Calculated properties

At the AM05 level, a (100)-oriented Ni2Fe3 surface [C2/m, monoclinic] (film 17.0 angstroms in thickness) shows a calculated band gap of 0.00 eV.
According to DFT-PBEsol, the (11-20) surface of In2NP [R3m] (3.8 Å film) has an ionization energy of 5.43 eV.
Measurements on ZnS (phase not stated) find an ionisation energy of 7.5 eV. According to HSE06@PBE, the (10-10) surface of 6H-ZnS [P63mc] (4.4 Å film) has an ionization energy of 5.71 eV.
At the DFT-PBE level, MoW3Te7Se [Pm, monoclinic] (remark: doubtful: it includes the strain energy of another functional's geometry) shows an energy of mixing from W3MoTe8 and W3MoSe8 in the Pm structure of 21.22 meV/atom.
At the DFT-PBE level, a neutral Al vacancy in AlSb [I-4m2] (under +1.6% of biaxial strain in the (001) plane, 54-atom cell, Al-rich) (remark: doubtful: it includes the strain energy of another functional's geometry) shows a defect formation energy of 2.25 eV.
According to DFT-r2SCAN, In3Sn [I4/mmm] has an energy of formation of 0.06 eV/atom.
At the HSE06@PBE level, a (010)-oriented LaSbO4 surface [Pbcn, orthorhombic] (film 12.9 angstroms in thickness) shows an electron affinity of 2.09 eV.
According to DFT-PBEsol, a neutral N vacancy in GaAlNAs [P3m1] (36-atom cell) has a density of states within about 0.4 eV of the Fermi level of 0.197 states/eV per atom.